Q: What does r2SCAN meta-GGA give for monoclinic Pt₂Y₂Si (C2/c, No. 15)?
A: The nearest-neighbour bond length d(Pt–Si) is 2.52 angstrom and the nearest-neighbour bond length d(Y–Pt) is 2.99 angstrom.

Task: estimate the r2SCAN meta-GGA result for orthorhombic HfSb (Cmcm, No. 63).
Answer: nearest-neighbour bond length d(Hf–Sb) 2.82 angstrom

Q: What does r2SCAN meta-GGA give for cubic Zn₂AuLa (F4̄3m, No. 216)?
A: The nearest-neighbour bond length d(Au–Zn) is 3.01 angstrom, the nearest-neighbour bond length d(La–Au) is 3.01 angstrom and the nearest-neighbour bond length d(La–Zn) is 3.01 angstrom.

Task: estimate the r2SCAN meta-GGA result for orthorhombic GaCu₂Sc₂ (Immm, No. 71).
Answer: closest Cu–Cu contact distance 2.39 angstrom, nearest-neighbour bond length d(Cu–Ga) 2.46 angstrom and nearest-neighbour bond length d(Sc–Cu) 2.77 angstrom

Task: estimate the r²SCAN+rVV10 result for rhombohedral PuRb₁₂O₇ (R3̄, No. 148).
Answer: nearest-neighbour bond length d(Pu–O) 2.09 angstrom and nearest-neighbour bond length d(Rb–O) 2.70 angstrom

Task: estimate the r²SCAN+rVV10 result for orthorhombic FrB₃H₈ (Cmcm, No. 63).
Answer: nearest-neighbour bond length d(B–H) 1.20 angstrom and nearest-neighbour bond length d(Fr–H) 2.99 angstrom

Q: What does r2SCAN meta-GGA give for monoclinic PaKGeO₅ (C2/c, No. 15)?
A: The nearest-neighbour bond length d(Ge–O) is 1.76 angstrom, the nearest-neighbour bond length d(Pa–O) is 2.11 angstrom and the nearest-neighbour bond length d(K–O) is 2.59 angstrom.

Task: estimate the r²SCAN+rVV10 result for tetragonal Cu₂Cr₂As₃O (P4/nmm, No. 129).
Answer: nearest-neighbour bond length d(Cr–O) 1.97 angstrom, nearest-neighbour bond length d(Cu–As) 2.39 angstrom, nearest-neighbour bond length d(Cr–As) 2.46 angstrom and closest As–As contact distance 2.71 angstrom